First-principles data

With r2SCAN+rVV10 with HSE06 band edges, we obtain for a Se_i center in orthorhombic bismuth selenide (under the most favorable growth conditions for the defect) (remark: further charges may be stable) a defect formation enthalpy with the Fermi energy at midgap of 1.10 eV. With r2SCAN with HSE06 band edges, we obtain for S on Zn's site in Zn2SeS (space group P-4m2) (in the growth that favours it most) a defect formation enthalpy with the Fermi energy at midgap of 2.45 eV. Calculations on a H_i center in RbGaCr2O8 (space group C2/m) (Δμ from equilibrium with the host's decomposition products) with r2SCAN with HSE06 band edges yield a defect formation enthalpy with the Fermi energy at midgap of 0.66 eV. With r2SCAN with HSE06 band edges, we obtain for a N_O center in Ba3SiO5 (tribarium silicate) (space group I4/mcm) (Wyckoff 16l, (x, y, z) = (0.13, 0.63, 0.34), allowed chemical potentials minimizing the defect's ΔHf) a defect formation enthalpy with the Fermi energy at midgap of 0.68 eV. Calculations on a S_O center in C15H12Br2N2O3 (space group Cc) (Wyckoff 4a, (x, y, z) = (0.46, 0.21, 0.63), μi fixed by the compound's decomposition products) with r2SCAN+rVV10 with HSE06 band edges yield a defect formation enthalpy with the Fermi energy at midgap of 0.10 eV. With r2SCAN+rVV10 with HSE06 band edges, we obtain for a Ge_P center in Ba3Sn2P4 (space group P21/c) (Wyck. 4e, frac. coords 0.47 0.07 0.28, defect's lowest-energy growth limit) a defect formation enthalpy with the Fermi energy at midgap of 0.88 eV. With r2SCAN with HSE06 band edges, we obtain for an Er_Sr center in orthorhombic distrontium silicide (4c site (0.15, 0.25, 0.58), most favorable growth conditions for this defect) (remark: further charges may be stable) a defect formation enthalpy with the Fermi energy at midgap of -0.02 eV. With r2SCAN with HSE06 band edges, we obtain for an As_Si center in Cd2SnSiP4 (space group I-4) (under the most favorable growth conditions for the defect) a defect formation enthalpy with the Fermi energy at midgap of 1.23 eV.